compound & space group & case & method & density of states within about 0.4 eV of the Fermi energy [states/eV per atom] \\
\hline
Sc5BiTe4 & Immm & neutral Bi on the Sc site (site 2 of 3), 30-atom simulation cell & r²SCAN+SOC & 0.675 \\
Y2InN & R-3m & - & GGA-PBEsol & 0.581 \\
RuCu4Al10 & I4/mmm & Cd substitutional on Al (site 1 of 3), 1 in every 20 substituted & HISS & 0.270 \\
Sc4MoAl3 & I4/mmm & neutral Sc-on-Al antisite (8-fold site), 32-atom cell & LDA & 0.690 \\